Computed values

rhombohedral Ti₂NbTa₂C₅ in R3̄m, no. 166, Mg-for-Ti substitution (Mg_Ti), 1 in 8 | r²SCAN | electronic DOS in a window of about ±0.4 eV centered on the Fermi energy: 0.262 states/eV per atom
Mg2Ag3In in Cmmm, neutral H interstitial, 36-atom cell | r²SCAN+SOC | electronic DOS in a window of about ±0.4 eV centered on the Fermi energy: 0.203 states/eV per atom
monoclinic Y₂GaSnGe in P2₁/m, no. 11 | mBEEF | electronic DOS in a window of about ±0.4 eV centered on the Fermi energy: 0.491 states/eV per atom
monoclinic Li₆Ni₂Ag in C2/m, no. 12 | HSE | electronic DOS in a window of about ±0.4 eV centered on the Fermi energy: 0.246 states/eV per atom
trigonal Ta₅NbC₆ in P3̄m1, no. 164, neutral interstitial B atom (Bᵢ), 48-atom cell | GGA-PBEsol | electronic DOS in a window of about ±0.4 eV centered on the Fermi energy: 0.304 states/eV per atom
Hf2TiTe6, neutral Te vacancy (next to 3 Hf) in a sheet, 27-atom cell | HSE | electronic DOS in a window of about ±0.4 eV centered on the Fermi energy: 0.381 states/eV per atom
tetragonal TiRh₄Zn₂Al in P4/mmm, no. 123 | r²SCAN+rVV10+SOC | electronic DOS in a window of about ±0.4 eV centered on the Fermi energy: 0.237 states/eV per atom
tetragonal ScRhIn₅ in P4/mmm, no. 123, neutral In antisite on the Sc site (In_Sc), 28-atom cell | optB88-vdW | electronic DOS in a window of about ±0.4 eV centered on the Fermi energy: 0.396 states/eV per atom
trigonal Zr₂C in P3̄m1, no. 164 | DFT-LDA | electronic DOS in a window of about ±0.4 eV centered on the Fermi energy: 0.832 states/eV per atom
monoclinic Sn₃SiGe₄ in Cm, no. 8, neutral Ge vacancy (V_Ge) (site 8 of 8), 48-atom cell | r²SCAN (remark: doubtful: a label or description may not fit the structure that was computed) | electronic DOS in a window of about ±0.4 eV centered on the Fermi energy: 0.154 states/eV per atom
PtSbTe in P213, Bi substituting for Pt, 1 in 8 | GGA-PBEsol | electronic DOS in a window of about ±0.4 eV centered on the Fermi energy: 0.445 states/eV per atom
orthorhombic CuPSe in Pnma, no. 62, Zn-for-Cu substitution (Zn_Cu), 1 in 8 | HSE | electronic DOS in a window of about ±0.4 eV centered on the Fermi energy: 0.093 states/eV per atom
monoclinic Ba₄Ir₂AlGa in Pm, no. 6 | HSE | electronic DOS in a window of about ±0.4 eV centered on the Fermi energy: 0.784 states/eV per atom | enthalpy of mixing ΔH_mix from the R3m end members Ba₂IrAl and Ba₂IrGa: -0.893 meV/atom
rhombohedral GeSi₁₂C in R3m, no. 160 | GGA-PBEsol | electronic DOS in a window of about ±0.4 eV centered on the Fermi energy: 0.074 states/eV per atom
orthorhombic Mg₆ZnAl in Cmmm, no. 65 | GGA-PBEsol | electronic DOS in a window of about ±0.4 eV centered on the Fermi energy: 0.390 states/eV per atom
rhombohedral Hf₂Zr₂C₃O in R3̄m, no. 166, N-for-O substitution (N_O), 1 in 4 | HSEsol | electronic DOS in a window of about ±0.4 eV centered on the Fermi energy: 0.232 states/eV per atom
ZrTe in P-6m2 | r²SCAN+D3(BJ)-ATM | electronic DOS in a window of about ±0.4 eV centered on the Fermi energy: 0.215 states/eV per atom
tetragonal Y₂Sc₂Ge₂N in I4/mmm, no. 139 | WC | electronic DOS in a window of about ±0.4 eV centered on the Fermi energy: 0.624 states/eV per atom
tetragonal Sr₂MgIr₄Sb₃ in P4̄m2, no. 115, neutral Mg interstitial (Mgᵢ), 30-atom cell | GGA-PBEsol | electronic DOS in a window of about ±0.4 eV centered on the Fermi energy: 0.454 states/eV per atom
Zr5TiN6 in P-3m1 | r²SCAN-L | electronic DOS in a window of about ±0.4 eV centered on the Fermi energy: 0.358 states/eV per atom
tetragonal Mo₂NiAl₅ in P4/mmm, no. 123, Re-for-Mo substitution (Re_Mo) (next to 12 Al), 1 in 8 | MS-B86bl | electronic DOS in a window of about ±0.4 eV centered on the Fermi energy: 0.608 states/eV per atom
cubic CoPtZn₂ in Fm3̄m, no. 225 | r²SCAN (remark: doubtful) | electronic DOS in a window of about ±0.4 eV centered on the Fermi energy: 0.517 states/eV per atom
hexagonal W₂TiMoTe₈ in P6̄m2, no. 187, neutral Te interstitial (Teᵢ), 36-atom cell | rVV10 (remark: doubtful: the cells may differ in a second way, such as a distortion that only some of them made, so their differences needn't come from the stated change) | electronic DOS in a window of about ±0.4 eV centered on the Fermi energy: 0.289 states/eV per atom
trigonal LiZrMn₂Se₆ in P3̄m1, no. 164, neutral Se vacancy (V_Se) (next to 3 Mn), 30-atom cell | r²SCAN | electronic DOS in a window of about ±0.4 eV centered on the Fermi energy: 0.282 states/eV per atom | DOS spin polarization near E_F: 91.02 % | M_tot per cell: 23 μB | largest single-site spin moment (m_max): 4.043 μB
tetragonal LaPdGa₂Al₄ in P4/mmm, no. 123, Au-for-Pd substitution (Au_Pd), 1 in 4 | r²SCAN | electronic DOS in a window of about ±0.4 eV centered on the Fermi energy: 0.206 states/eV per atom
monoclinic Ge₅Si₂C in Pm, no. 6, neutral C vacancy (V_C), 32-atom cell | GFN1-xTB (tight binding) | electronic DOS in a window of about ±0.4 eV centered on the Fermi energy: 0.359 states/eV per atom
tetragonal VPd₂NiGe₂ in P4̄m2, no. 115 | r²SCAN | electronic DOS in a window of about ±0.4 eV centered on the Fermi energy: 0.638 states/eV per atom | DOS spin polarization near E_F: -26.32 % | largest single-site spin moment (m_max): 1.891 μB
cubic Li₂RhGa in F4̄3m, no. 216, neutral Rh antisite on the Ga site (Rh_Ga), 32-atom cell | rSCAN | electronic DOS in a window of about ±0.4 eV centered on the Fermi energy: 0.394 states/eV per atom
hexagonal Ca₃N in P6₃/mcm, no. 193 | DFT-LDA | electronic DOS in a window of about ±0.4 eV centered on the Fermi energy: 0.565 states/eV per atom
tetragonal Hf₅Te₄ in I4/m, no. 87 | r²SCAN | electronic DOS in a window of about ±0.4 eV centered on the Fermi energy: 0.549 states/eV per atom
trigonal Sc₃Ir₂Ga₃ in P31m, no. 157, neutral Ir antisite on the Sc site (Ir_Sc), 24-atom cell | HSE | electronic DOS in a window of about ±0.4 eV centered on the Fermi energy: 0.453 states/eV per atom
monoclinic Hf₃TaS₂Se₆ in P2/m, no. 10, neutral Hf vacancy (V_Hf) (next to 4 S and 2 Se), 36-atom cell | vdW-DF-C09 (remark: doubtful: the cell, or its vacuum, may be too small for this result) | electronic DOS in a window of about ±0.4 eV centered on the Fermi energy: 0.189 states/eV per atom